Computed values

SnMo2Se4Te2 (Cm, No. 8)
functional: HSE06 hybrid DFT
electronic DOS in a window of about ±0.2 eV centered on the Fermi energy: 0.227 states/eV per atom

Pb2STe (Cm)
functional: DFT (PBEsol)
cell volume per atom: 29 Å³/atom

CaIn2Bi (P4/mmm, No. 123)
functional: PET-MAD-S 1.6 (machine-learned potential)
Voigt–Reuss–Hill shear modulus: 15.06 GPa
Hill Young's modulus EH: 39.89 GPa
stiffness matrix element C11: 64.53 GPa
stiffness matrix element C12: 31.33 GPa
stiffness matrix element C13: 24.97 GPa
stiffness matrix element C33: 53.10 GPa

HfZr2SnTe8 (P2/m, No. 10)
functional: TM
remark: doubtful: it includes the strain energy of another functional's geometry
formation energy from the elements: -0.7 eV atom⁻¹

1T-PtSe2 (P-3m1), +1% uniaxial strain along [11-20]
functional: r²SCAN+D3(BJ)
electronic DOS in a window of about ±0.2 eV centered on the Fermi energy: 0.176 states/eV per atom
Fermi-surface average of vF: 3.530 10⁵ m/s
elastic strain energy: 0.903 meV per atom
uniaxial normal stress (compression negative): 1.262 GPa

NbV4Rh (F-43m, No. 216), -1.5% uniaxial strain along [001]
functional: r2SCAN meta-GGA
mass density: 7.807 g/cm3
average nearest-neighbour interatomic distance: 2.590 Å
minimum first-shell distance around Rh: 2.864 Å
maximum first-shell bond length around rhodium: 3.022 Å
average strain perpendicular to the loading direction: 0.548 %

WMoRuCu (Pmm2, No. 25)
functional: DFT (PBEsol)
cell volume per atom: 14 Å³/atom

Mg2TiO4 (Imma), -2.4% biaxial strain in the (010) plane
functional: r2SCAN meta-GGA
elastic strain energy: 12.18 meV per atom
average in-plane normal stress (+ tensile, − compressive): -7.387 GPa